crystal, system, functional, remark, result
wurtzite gallium nitride, "F atom occupying a N lattice site neighboring a F atom occupying a N lattice site, charge +1, spin 1/2, about C1 symmetry, nucleus: N with 4 Ga at 1.94 to 1.95 Å, 1.95 Å from the atom with the most spin", PBEsol on HSE06 geometries, this charge is never the stable one, isotropic ¹⁴N hfcc 26.8 MHz; ¹⁴N anisotropic hyperfine constant b (A∥ = a + 2b) 2.97 MHz; spin-up minus spin-down electron count in the atom's Voronoi cell 0.069 electrons
w-aluminum nitride, "C atom occupying a N lattice site neighboring a Zn atom occupying an Al lattice site, charge -1, spin 1/2, about C3v symmetry, nucleus: N with 3 Al at 1.85 to 1.86 Å and 1 Zn at 2.00 Å, 3.3 Å from the atom with the most spin, mean of 3 alike", r²SCAN on HSE06 geometries, in a test radical the isotropic part was over 25% off the all-electron value, isotropic ¹⁴N hfcc 5.69 MHz; ¹⁴N anisotropic hyperfine constant b (A∥ = a + 2b) 2.49 MHz
c-boron nitride, "S atom occupying a N lattice site neighboring a vacant B site, charge +1, spin 1/2, about Cs symmetry, nucleus: N with 3 B at 1.53 to 1.55 Å, with the most spin, mean of 2 alike", HSE06, may be spin-contaminated, isotropic ¹⁴N hfcc 46.9 MHz; ¹⁴N anisotropic hyperfine constant b (A∥ = a + 2b) 33.0 MHz; C_Q(¹⁴N) 2.79 MHz; quadrupole asymmetry parameter 0.04; spin-up minus spin-down electron count in the atom's Voronoi cell 0.604 electrons; l = 0 projected spin population in the atom's PAW sphere 0.024 electrons